r2SCAN gives a random alloy of FeCo0.733Si0.267 (Pm-3m) a site-averaged size of the atomic-sphere spin moment on iron of 2.73 Bohr magnetons, a site-averaged size of the atomic-sphere spin moment on cobalt of 2.02 Bohr magnetons and a site-averaged size of the atomic-sphere spin moment on silicon of 0.07 Bohr magnetons. r2SCAN+U gives a random alloy of CaMo0.75Fe0.25O3 (Pnma) (remark: One of its two starts of the spins gave no result, and may have been far lower, so its energies are only upper limits) a site-averaged size of the atomic-sphere spin moment on molybdenum of 0.81 Bohr magnetons and a site-averaged size of the atomic-sphere spin moment on iron of 3.91 Bohr magnetons. r2SCAN+rVV10 predicts that a random solid solution of Sn0.762Cr0.238Se2 (P-3m1, trigonal) has a site-averaged size of the atomic-sphere spin moment on chromium of 2.83 Bohr magnetons and a site-averaged size of the atomic-sphere spin moment on selenium of 0.06 Bohr magnetons. r2SCAN predicts that a random solid solution of Ba2LaRu0.25Bi0.75O6 (P-1, triclinic) has a site-averaged size of the atomic-sphere spin moment on ruthenium of 1.64 Bohr magnetons. r2SCAN+U gives a random alloy of LaTi0.25Co0.75O3 (Pnma) a site-averaged size of the atomic-sphere spin moment on cobalt of 2.68 Bohr magnetons and a site-averaged size of the atomic-sphere spin moment on oxygen of 0.07 Bohr magnetons. r2SCAN+rVV10 predicts that a random solid solution of Mo0.25Nb0.75Se2 (R3m, rhombohedral) has a site-averaged size of the atomic-sphere spin moment on molybdenum of 0.28 Bohr magnetons and a site-averaged size of the atomic-sphere spin moment on niobium of 0.27 Bohr magnetons. r2SCAN predicts that a random solid solution of (Ni0.25Fe0.75)2B (I4/mcm, tetragonal) has a site-averaged size of the atomic-sphere spin moment on iron of 2.43 Bohr magnetons, a site-averaged size of the atomic-sphere spin moment on nickel of 0.40 Bohr magnetons and a site-averaged size of the atomic-sphere spin moment on boron of 0.13 Bohr magnetons. r2SCAN predicts that a random solid solution of (Ga0.75Co0.25)2O3 (C2/m, monoclinic) has a site-averaged size of the atomic-sphere spin moment on cobalt of 1.40 Bohr magnetons and a site-averaged size of the atomic-sphere spin moment on oxygen of 0.07 Bohr magnetons. r2SCAN predicts that a random alloy of Ti2.5V2.5Te4 (I4/m) has a site-averaged size of the atomic-sphere spin moment on vanadium of 1.97 Bohr magnetons and a site-averaged size of the atomic-sphere spin moment on titanium of 0.83 Bohr magnetons. r2SCAN predicts that a random solid solution of Co2MnGe0.25Sn0.75 (Fm-3m, cubic) has a site-averaged size of the atomic-sphere spin moment on cobalt of 1.05 Bohr magnetons, a site-averaged size of the atomic-sphere spin moment on manganese of 3.33 Bohr magnetons and a site-averaged size of the atomic-sphere spin moment on tin of 0.05 Bohr magnetons. r2SCAN gives a random alloy of MnAl0.5Ga0.5 (P4/mmm) a site-averaged size of the atomic-sphere spin moment on manganese of 3.30 Bohr magnetons. r2SCAN+U gives a random solid solution of CaV0.5Zr0.5O3 (Pnma, orthorhombic) a site-averaged size of the atomic-sphere spin moment on vanadium of 0.77 Bohr magnetons.